First-principles data

Task: estimate the HISS result for substitutional In on the Sb site in Sc10Sn3Sb3 [P31m, trigonal] (substituted fraction x = 1/9).
Answer: average DOS within approximately ±0.4 eV of the Fermi level 0.484 states/eV per atom

Q: What does r2SCAN meta-GGA give for the (10-10) face of AlTiSiN [P63mc, hexagonal] (d_slab = 9.8 Å) (remark: doubtful: the cells may differ in a second way, such as a distortion that only some of them made, so their differences needn't come from the stated change)?
A: The average nearest-neighbor distance ⟨d_NN⟩ is 2.075 angstrom and the shortest interatomic contact is 1.752 angstrom.